First-principles data

crystal	symmetry	method	remark	net spin moment [Bohr magnetons per atom]
Ge2TaSe4	Pbam	r2SCAN+rVV10	-	0.00
HgNiSe2	P63/m	r2SCAN+rVV10	-	0.00
Mn2Sr2P2NH	Cmcm	r²SCAN	-	0.00
AlCo4Fe4MnTi3Si3	Fm-3m	r²SCAN	-	0.38
IrCuSi2	C2/m	r²SCAN	-	0.00
manganese indium titanium telluride Mn2InTiTe5	P3	r2SCAN+rVV10	the magnetic order is undecided	0.24
tantalum silicide Ta4Si	Fmmm	r²SCAN	-	0.00
titanium nickel antimonide TiNi3Sb4	P3m1	r2SCAN+rVV10	-	0.00
barium iron tungsten nitride Ba3FeWN5	Pmma	r²SCAN	-	0.00
beryllium gallium telluride BeGa2Te2	I-4m2	r2SCAN+rVV10	-	0.00
Co2Zn3Sb4	P-1	r2SCAN+rVV10	-	0.00
barium oxide	R3c	r²SCAN	-	0.00
intermetallic MgHfAl	P4/mmm	r²SCAN	-	0.00
thorium hafnium oxide Th3HfO8	Pm-3m	r²SCAN	-	0.00
platinum hafnium nitride PtHf4N3	P6_3/mmc	GGA-PBEsol	-	0.00
platinum tungsten chloride PtWCl6	P-3	r2SCAN+rVV10	the magnetic order is undecided	0.04
delafossite copper gallium oxide	-	r²SCAN	-	0.00
scandium tungsten copper carbide ScWCu2C	P1	r²SCAN	-	0.00
intermetallic Ca2WAl	P6_3/m	r²SCAN	-	0.00
magnesium iridium oxide Mg3IrO6	P2_1/c	r²SCAN	-	0.00
Ti3SiO8	Pnn2	r2SCAN+U	-	0.00
Al5KP4Te2	I-4m2	r²SCAN	-	0.00
ordered Bi2Te0.5S2.5	C2/m	r2SCAN+rVV10	-	0.00
strontium copper iron oxide SrCuFeO3	P4/nmm	r2SCAN+U	-	0.00